* vacancy of S beside a vacancy of S in the same plane in free-standing monolayer MoSSe (Janus 2H): rev-vdW-DF2 stable charge state at midgap Fermi level 0.00 e
* Ti(HI)NI₂ adsorbed on the N/Ti-terminated TiN(100) surface: rev-vdW-DF2 (remark: a bond is so stretched that an adsorbate may be little more than its pieces) shortest interfacial Ti–N bond, adsorbate Ti to surface N 2.00 Å, minimum Ti-Ti bond length between adsorbate and surface 2.76 Å, shortest interfacial I–Ti bond, adsorbate I to surface Ti 3.00 Å, shortest interfacial N–Ti bond, adsorbate N to surface Ti 1.89 Å, I–H bond distance in the adsorbate 1.65 Å, d_max(Ti-I) within the adsorbate 2.75 Å
* SiO2 (P3121), α-quartz structure, in biaxial tension in (11-20), equal strains in the plane, free along its normal: DFT (r2SCAN) mean in-plane true stress σ_∥ (biaxial ε = 0.8%) 0.86 GPa, mean in-plane true stress σ_∥ (biaxial ε = 2%) 2.10 GPa, mean in-plane true stress σ_∥ (biaxial ε = 4%) 4.22 GPa, mean in-plane true stress σ_∥ (biaxial ε = 4.5%) 4.76 GPa, mean in-plane true stress σ_∥ (biaxial ε = 5%) 5.32 GPa, mean in-plane true stress σ_∥ (biaxial ε = 6%) 7.27 GPa
* gas-phase dissociation BCl2(OEt) → BCl(OEt) + Cl: PBE0-D3(BJ)//ωB97X-D3(BJ) (remark: not checked against measurements) ΔE_diss(0 K) 5.07 eV
* SiO2 on Si(001) under 1.5% biaxial tension, O atom (bonded to 2 Si at 1.63 to 1.65 Å with an angle of 132°; 3.4 Å from the defect's centre; 1.7 Å into the amorphous SiO2 from the interface) at an O vacancy (charge 0; 0.3 Å into the Si from the interface) in a stack: hybrid DFT (HSE06) (remark: one small model of the interface) net charge on O from ground-state IAO population analysis -0.91 e
* interstitial molecular O₂ in low-density amorphous InGaZnO₄ (ρ = 4.75 g/cm³), at a site beside a void where it rests at charge 0 as a triplet O2 molecule, with O bonded to no metal, and O bonded to no metal: HISS (remark: a learned potential made the glass; not checked against measurements, and a related check on crystals missed; one site in one model; includes a lasting rearrangement of the glass) transition level ε(0/2−) measured down from the CBM 0.61 eV, transition level ε(1−/2−) measured down from the CBM 0.17 eV
* reaction Cu(acac)2* → Cu(CH3C(O)CHC(CH2)O)(acac)* + H* on Al-terminated θ-CuAl2(001) precovered with 1.1 acac per nm², 1.83 nm² cell, acac: acetylacetonate: r²SCAN+rVV10//rev-vdW-DF2 (remark: the same calculation in rev-vdW-DF2 missed its lab check on clean surfaces' barriers) transition-state energy relative to the gas-phase reactant -3.83 eV
* monoclinic HfO2 (P21/c), vacancy of Hf next to interstitial H, charge -3, C1 symmetry, local vibrational mode: the 2nd highest of 2, a bend or wag of H across its bond to O: HSE06 at r²SCAN's lattice harmonic wavenumber 1027 cm-1